Calculated properties

r²SCAN predicts that orthorhombic MoWTiTa [Pmmn, No. 59] (+1.5% uniaxial strain along [100]) has a unit-cell parameter a of 3.262 angstrom, a unit-cell edge length b of 4.566 angstrom, a c of 8.842 angstrom, a calculated density of 12.82 g/cm3, an average nearest-neighbor distance of 2.713 angstrom and a minimum distance from Ta to its nearest neighbors of 2.742 angstrom. PBE predicts that R8 Si has a minimum optical phonon frequency ω_min at the Γ point (imaginary modes negative) of 129.7 cm⁻¹. LDA predicts that trigonal Ge2SbAlTe5 [P3m1, No. 156] has an E_f of -0.17 eV per atom. MACE-MPA-0 (machine-learned potential) gives trigonal GeSiCSn [P3m1, No. 156] a cell volume per atom of 17.2 Å^3/atom. PBE gives a 2D slab of NbHfS4 (-2% biaxial strain in its plane) an electron work function of 5.40 eV. r²SCAN predicts that monoclinic NiAgSi2O6 [C2/c, No. 15] has a net spin moment of 0.00 Bohr magnetons per atom. PBE gives monoclinic ordered In0.5Al0.125Ga0.375P0.75As0.25 [Pm, No. 6] (-2.4% biaxial strain in the (001) plane) a cell volume per atom of 23.4 Å^3/atom. HSE06@PBE predicts that rhombohedral Ga4Br7 [R-3m, No. 166] has a calculated min. direct gap of 2.913 eV. PBEsol gives orthorhombic In7Au4Sb [Amm2, No. 38] (-3% uniaxial strain along [010]) a longest Sb–neighbour distance in the first coordination sphere of 2.864 angstrom and a mean strain normal to the load axis of 1.079 %. MACE-MPA-0 (machine-learned potential) predicts that cubic SnK2Br6 [Fm-3m, No. 225] (at 2 GPa) has a cell volume per atom of 31.2 Å^3/atom. PET-OMAD-S+D3(BJ) (machine-learned potential) gives orthorhombic Li2CuF3 [Immm, No. 71] (at 4.5 GPa) a cell volume per atom of 8.5 Å^3/atom. MACE-MPA-0 (machine-learned potential) predicts that KTi2CP [P4mm] (-2.25% biaxial strain in the (110) plane, other dimensions held) has a strain-induced change in total energy of 7.974 meV/atom and an average of the two in-plane principal stresses (tension taken as positive) of -2.808 GPa.